Calculations on Rb3LiNp2Se6 (space group C2/m) with r²SCAN+rVV10 shifted to the HSE06 gap yield a refractive index in the long-wavelength limit of 2.26, a high-frequency dielectric constant of 5.13, a refractive index n (λ = 589 nm) of 2.46, a Δn (long-wavelength limit) of 0.158, a birefringence at a wavelength of 589 nm of 0.278 and a lowest photon energy with direct absorption coefficient α_dir ≥ 1 μm⁻¹ of 2.34 eV.
Calculations on the potassium mercury chloride KHg5Cl11 (space group C2/m, monoclinic) with r²SCAN+rVV10 shifted to the HSE06 gap yield a refractive index in the long-wavelength limit of 1.91, a high-frequency dielectric constant of 3.65, a refractive index n (λ = 589 nm) of 1.96, a Δn (long-wavelength limit) of 0.257, a birefringence at a wavelength of 589 nm of 0.279 and a V_d of 28.
With r²SCAN+rVV10 shifted to the HSE06 gap, we obtain for CaSn4Te5 (space group I4/mmm) a refractive index in the long-wavelength limit of 5.76, a high-frequency dielectric constant of 33.2, a refractive index n (λ = 589 nm) of 3.42, a Δn (long-wavelength limit) of 0.961, a birefringence at a wavelength of 589 nm of 2.070 and a lowest photon energy with direct absorption coefficient α_dir ≥ 1 μm⁻¹ of 0.62 eV.
Calculations on K2Cu2GeS4 (space group P2/c) with r²SCAN shifted to the HSE06 gap yield a refractive index in the long-wavelength limit of 2.27, a high-frequency dielectric constant of 5.14, a refractive index n (λ = 589 nm) of 2.41, a Δn (long-wavelength limit) of 0.167, a birefringence at a wavelength of 589 nm of 0.218 and a lowest photon energy with direct absorption coefficient α_dir ≥ 1 μm⁻¹ of 2.73 eV.
With r²SCAN+rVV10 shifted to the HSE06 gap, we obtain for the barium cadmium neptunium sulfide Ba2CdNpS5 (space group Cmc21, orthorhombic) a refractive index in the long-wavelength limit of 2.32, a high-frequency dielectric constant of 5.39, a refractive index n (λ = 589 nm) of 2.45, a Δn (long-wavelength limit) of 0.092, a birefringence at a wavelength of 589 nm of 0.127 and a lowest photon energy with direct absorption coefficient α_dir ≥ 1 μm⁻¹ of 2.61 eV.
With r²SCAN+rVV10 shifted to the HSE06 gap, we obtain for RbTlPuCl6 (space group P-31c) a refractive index in the long-wavelength limit of 1.81, a high-frequency dielectric constant of 3.26, a refractive index n (λ = 589 nm) of 1.90, a Δn (long-wavelength limit) of 0.069, a birefringence at a wavelength of 589 nm of 0.100 and a lowest photon energy with direct absorption coefficient α_dir ≥ 1 μm⁻¹ of 2.31 eV.
Calculations on the potassium zirconium vanadium oxide K2ZrV2O8 (space group P-3, trigonal) with r²SCAN shifted to the HSE06 gap yield a refractive index in the long-wavelength limit of 1.81, a high-frequency dielectric constant of 3.27, a refractive index n (λ = 589 nm) of 1.85, a Δn (long-wavelength limit) of 0.030, a birefringence at a wavelength of 589 nm of 0.032 and a V_d of 26.
With r²SCAN shifted to the HSE06 gap, we obtain for KLiMgO2 (space group C2/m) a refractive index in the long-wavelength limit of 1.64, a high-frequency dielectric constant of 2.68, a refractive index n (λ = 589 nm) of 1.66, a Δn (long-wavelength limit) of 0.033, a birefringence at a wavelength of 589 nm of 0.036 and a V_d of 42.
Calculations on Cd4ZnTe5 (space group R3m) with r²SCAN shifted to the HSE06 gap + spin-orbit coupling yield a refractive index in the long-wavelength limit of 2.70, a high-frequency dielectric constant of 7.30, a refractive index n (λ = 589 nm) of 2.98, a Δn (long-wavelength limit) of 0.013, a birefringence at a wavelength of 589 nm of 0.011 and a lowest photon energy with direct absorption coefficient α_dir ≥ 1 μm⁻¹ of 1.47 eV.
With r²SCAN shifted to the HSE06 gap, we obtain for Sr2AcPaO6 (space group P21/c) a refractive index in the long-wavelength limit of 1.89, a high-frequency dielectric constant of 3.56, a refractive index n (λ = 589 nm) of 1.92, a Δn (long-wavelength limit) of 0.027, a birefringence at a wavelength of 589 nm of 0.028 and a V_d of 46.
Calculations on Li2MnSn3O8 (space group R-3m) with r²SCAN+U shifted to the HSE06 gap yield a refractive index in the long-wavelength limit of 1.83, a high-frequency dielectric constant of 3.37, a refractive index n (λ = 589 nm) of 1.87, a Δn (long-wavelength limit) of 0.024, a birefringence at a wavelength of 589 nm of 0.023 and a lowest photon energy with direct absorption coefficient α_dir ≥ 1 μm⁻¹ of 4.61 eV.
With r²SCAN shifted to the HSE06 gap, we obtain for Cs2 F4 Ir1 O2 (space group C2/m, monoclinic) a refractive index in the long-wavelength limit of 1.85, a high-frequency dielectric constant of 3.41, a refractive index n (λ = 589 nm) of 1.96, a Δn (long-wavelength limit) of 0.560, a birefringence at a wavelength of 589 nm of 0.773 and a lowest photon energy with direct absorption coefficient α_dir ≥ 1 μm⁻¹ of 1.83 eV.